DFT results

compound  space group  theory  reflectivity for light of wavelength 450 nm [%]  reflectivity for light of wavelength 550 nm [%]  reflectivity for light of wavelength 633 nm [%]  reflectivity for light of wavelength 650 nm [%]
TiTaMnFe  P4mm  r2SCAN  60  58  56  56
Sr3Pd2Sn3  Cmcm  r2SCAN  46  49  49  49
YScPd2  P4/mmm  r2SCAN  29  42  59  61
Mn3Rh4Sn  I4/mmm  r2SCAN  43  52  53  53
YAu4In3  R-3m  r2SCAN  68  67  67  67
Sr2Cu6Zn3  R-3c  r2SCAN  59  68  68  68
PdRh2Te4  C2/m  r2SCAN  49  56  61  61
Ba3Ge2Sb2  Immm  r²SCAN+rVV10  37  34  34  35
Y3Ag4Al2  C2/m  r2SCAN  41  56  64  64
Sc4NiRu2Sn  R-3m  r2SCAN  43  38  41  42
Hf2TaNb5  I4/mmm  r2SCAN  48  47  65  68
In3Ga7Sn2  P2/m  r2SCAN  83  83  83  83
Ni2AuGe4  R-3m  r2SCAN  61  58  61  61
Ca6Zn5Sn  Immm  r2SCAN  55  57  55  56
Mg8Pt2Au  Immm  r2SCAN  62  56  72  74
Mg3Bi  P63/mmc  r2SCAN  69  68  66  69
Sc3Pd4Sn4  Immm  r2SCAN  48  52  52  51
Ba4Pt2Br  R-3m  r²SCAN+rVV10  15  14  32  37
Zr3Ni2  P4/mbm  r2SCAN  50  59  60  61
LaNi2SbAs  P4/nmm  r2SCAN  43  47  47  47
Sr3Ga2Ge2  Immm  r2SCAN  48  43  41  41
Ta2WTe6  C2/m  r²SCAN+rVV10  40  40  39  39
Ba3Rh4Zn4  I-43m  r2SCAN  54  54  55  57
Ca8IrPd2  C2/m  r2SCAN  44  51  57  59
CaBi2TaO8  Cmmm  r2SCAN  21  18  15  14
ZrCu4Ge2  P42/mnm  r2SCAN  48  49  50  51
CaRh3Ga2  P6/mmm  r2SCAN  54  63  60  61
Ba2Pd6InSn  C2/m  r2SCAN  56  54  50  50
PtAuGa4  P4/mmm  r2SCAN  49  57  72  74
BiGe4Te5  Immm  r²SCAN+rVV10  82  80  80  80
Sr3Rh4As4  Pmmm  r2SCAN  45  52  51  51
Mg3Ir5Si2  P4/mbm  r2SCAN  44  51  55  55